Calculations on antipolar orthorhombic (Pbca) ZrO2 with Ga on 6.25% of the cation sites and compensating vacancies on 1.56% of the O sites (clamped to the polar phase's (001) plane at +2% biaxial strain, in its own lowest orientation, one quasi-random Zr30Ga2O63 cell) with r2SCAN+rVV10 (remark: not checked against measurements) yield an energy difference from the polar Pca2_1 film, E − E_film(Pca2_1) of 2.2 meV per formula unit.

With DFT-LDA, we obtain for N:ZrO2 (antipolar Pbca, N on 3.12% of anion sites, compensating V_O on 1.56% of O sites) (coherent with the polar phase's (001) plane at -2% biaxial strain, in its own energetically preferred orientation, Zr32O61N2 simulation cell) (remark: not checked against measurements) an energy difference from the polar Pca2_1 film, E − E_film(Pca2_1) of -42.2 meV per formula unit.